Computed values

| Formula | Symmetry | System | Functional | Remark | Result |
|---|---|---|---|---|---|
| FeCo2B | Pnma, no. 62 | -1% biaxial strain in the (100) plane | DFT-PBEsol | - | lattice constant a 5.275 Å; lattice constant b 6.420 Å; lattice constant c 4.304 Å; density 8.408 g/cm³; mean distance to the nearest neighbour 2.040 Å; shortest distance from Co to its first shell of neighbours 2.021 Å |
| LiSnNO | Pmmn | - | DFT-PBEsol | - | bulk modulus 115 GPa |
| MgHf2B6 | P6/mmm | - | TPSS | - | density of states within about 0.2 eV of the Fermi level 0.160 states/eV per atom |
| Nb5Pd | Cmmm | - | WC | doubtful: it includes the strain energy of another functional's geometry | formation energy -0.1 eV per atom |